rev-vdW-DF2 run on ordered VS0.25Se1.5Te0.25 in #8 finished: electronic density of states near the Fermi level (within about 0.4 eV) = 0.538 states/eV per atom, spin polarization near the Fermi level = -17.36 %, largest local magnetic moment (spin contribution) = 0.860 μ_B
rVV10 run on Mo3NbSSe7 in #156, -0.8% biaxial strain in the (0001) plane finished: electronic density of states near the Fermi level (within about 0.4 eV) = 0.261 states/eV per atom, strain energy = 1.664 meV atom⁻¹, average in-plane normal stress (+ tensile, − compressive) = -1.597 GPa
MS0 run on Hf13Ba2O22 in #64 finished: electronic density of states near the Fermi level (within about 0.4 eV) = 0.273 states/eV per atom
HSE06 hybrid DFT run on RhNiPt2Al4 in Imm2 finished: electronic density of states near the Fermi level (within about 0.4 eV) = 0.315 states/eV per atom
HSE06 hybrid DFT run on FePd8Cu2 in C2/m, +2% biaxial strain in the (001) plane finished: electronic density of states near the Fermi level (within about 0.4 eV) = 0.395 states/eV per atom, spin polarization near the Fermi level = -47.91 %, largest local magnetic moment (spin contribution) = 3.875 μ_B
r2SCAN meta-GGA run on Nb5TaP6 in #38, -2% biaxial strain in the (100) plane finished: electronic density of states near the Fermi level (within about 0.4 eV) = 0.239 states/eV per atom, strain energy = 12.45 meV atom⁻¹, average in-plane normal stress (+ tensile, − compressive) = -6.288 GPa
DFT (PBEsol) run on Cu3AsTe4 in #31, +1.5% biaxial strain in the (001) plane finished: electronic density of states near the Fermi level (within about 0.4 eV) = 0.458 states/eV per atom, strain energy = 3.616 meV atom⁻¹, average in-plane normal stress (+ tensile, − compressive) = 1.556 GPa
DFT-LDA run on Ni2MnNb in #139, spins parallel finished: electronic density of states near the Fermi level (within about 0.4 eV) = 0.876 states/eV per atom, spin polarization near the Fermi level = -5.81 %, largest local magnetic moment (spin contribution) = 1.780 μ_B
HSE06 hybrid DFT run on Ti3Y5N8 in #166 finished: electronic density of states near the Fermi level (within about 0.4 eV) = 0.227 states/eV per atom
r2SCAN meta-GGA run on Ga7N2As3Sb2 in R3m finished: electronic density of states near the Fermi level (within about 0.4 eV) = 0.122 states/eV per atom
HSE12s+SOC run on Al9PdAg5 in #146, +3.6% biaxial strain in the (10-10) plane finished: electronic density of states near the Fermi level (within about 0.4 eV) = 0.264 states/eV per atom
r2SCAN meta-GGA run on VCuO3 in #204, +1.6% biaxial strain in the (111) plane, other dimensions held finished: electronic density of states near the Fermi level (within about 0.4 eV) = 0.538 states/eV per atom, strain energy = 7.558 meV atom⁻¹, average in-plane normal stress (+ tensile, − compressive) = 8.282 GPa
DFT-LDA run on C6H10Te6 in #5, at 6 GPa finished: electronic density of states near the Fermi level (within about 0.4 eV) = 0.161 states/eV per atom
DFT (PBEsol) run on Pd2Ge3Si in Aem2 finished: electronic density of states near the Fermi level (within about 0.4 eV) = 0.328 states/eV per atom
DFT (PBEsol) run on Sn3Cd3Se5Te in P4mm finished: electronic density of states near the Fermi level (within about 0.4 eV) = 0.197 states/eV per atom
HSE06 hybrid DFT run on VMoP2 in P63/mmc finished: electronic density of states near the Fermi level (within about 0.4 eV) = 0.405 states/eV per atom